Sr3CuFe2O6 (No. 123), ε_biax = -0.8% in the (001) plane by PBEsol → out-of-plane strain ε_⊥ for the (001) orientation 0.740 %
zinc-blende SiGe (F-43m) by HSEsol → calculated VBM–CBM gap 1.11 eV [expt.: Si0.5Ge0.5 (alloy, amorphous): optical gap = 1.45 eV (film, hydrogenated a-Si,Ge:H, about 50 at.% Ge, glow discharge, Tauc plot)]
MgSiNSb (No. 156), +2% axial strain along [0001] at fixed cross-section by HSE06 → calculated minimum direct band gap 0.695 eV
orthorhombic-II HfO2 by HSE06@PBE → calculated minimum direct band gap 5.163 eV [expt.: HfO2 (phase not stated): smallest direct gap = 5.9 eV]
BaSrTi2O6 (No. 8), [100], [010] shear strain component = +3% by r2SCAN → strain energy 1.375 meV atom⁻¹, shearing stress (τ) 1.455 GPa
ordered In0.75Ga0.25N (No. 6) by PBEsol → shortest center-to-vertex distance in the N coordination polyhedron 1.937 angstrom, maximum first-shell bond length around nitrogen 2.184 angstrom
antifluorite Mg2Sn (Fm-3m), at 6 GPa by PBE0 → calculated minimum direct band gap 3.259 eV [expt.: Mg2Sn (Fm-3m) at ambient pressure: smallest direct gap = 1.2 eV]
Zn2HfSnO6 (No. 146) by PBE → shear modulus (VRH average) 75.32 GPa, VRH-averaged elastic modulus E 187.6 GPa, c11 254.7 GPa, c12 92.40 GPa, c13 63.55 GPa
ordered Ta0.5Nb0.5Co2 (No. 216) by PBE (remark: doubtful) → net spin moment 0.00 μ_B/atom
ordered Sn0.25Si0.75O2 (No. 143) by SevenNet-0 (machine-learned potential) (remark: without LO-TO splitting) → highest-frequency Γ mode without LO–TO splitting 1177 1/cm
Ba3Ti2SnO9 (No. 65), ε_biax = -2% in the (001) plane by rigid-ion Morse (force field) → V/N 13.0 Å3/atom
B2 CoGa by LDA (remark: without LO-TO splitting) → highest-frequency Γ mode without LO–TO splitting 249 1/cm
ordered GaP0.8As0.2 (No. 160), uniaxial strain ε = -0.8% along [1-100] by PBEsol → CBM effective mass 0.33 m0
In2SbAlN4 (No. 82), same cell size and shape as In2GaAlN4 by r2SCAN → DOS within ~0.2 eV of E_F 0.148 states/eV per atom
ordered Ge0.5Si0.5O2 (No. 65) by GW (G₀W₀@PBE) → calculated minimum direct band gap 5.561 eV
WReS2Se2 (No. 187) by PBE+D3(BJ) → formation energy from the elements -0.52 eV/atom
TaNbAsP (Imm2), -2.4% biaxial strain in the (010) plane by LAK → V/N 16.6 Å3/atom
CrMnB8 (No. 12), uniaxial strain ε = +2.4% along [100] by PBE → a 7.349 angstrom, unit-cell parameter b 2.888 angstrom, lattice parameter c 7.121 angstrom, ρ 4.294 g/cc, avg. NN distance r_NN 1.800 angstrom, shortest center-to-vertex distance in the B coordination polyhedron 1.729 angstrom
Ge3N4 (No. 220), uniaxial strain ε = +2.4% along [110] by PBEsol → V/N 11.4 Å3/atom
NbCrP8 (No. 5) by PET-OMat-S (machine-learned potential) (remark: without LO-TO splitting) → highest-frequency Γ mode without LO–TO splitting 489 1/cm
HfZrGe2O8 (No. 82), uniaxial strain ε = -3% along [001] by PBEsol → strain energy 8.681 meV atom⁻¹, stress along the uniaxial loading direction (positive for tension) -8.926 GPa
ordered Ga0.8Al0.2N (No. 12) by MACE-MPA-0 (machine-learned potential) → shear modulus (VRH average) 121.5 GPa, VRH-averaged elastic modulus E 306.3 GPa, isotropic Poisson ratio (VRH) 0.260, longitudinal wave speed c_L in a polycrystal 7.532 km/s, shear sound speed (polycrystalline) 4.290 km/s, Debye temperature from elastic constants 671.5 K
hexagonal CdS by PBEsol → minimum optical phonon frequency ω_min at the Γ point (imaginary modes negative) 42.52 1/cm
VMoN2 (No. 25) by r2SCAN+rVV10 → DOS within ~0.2 eV of E_F 0.454 states/eV per atom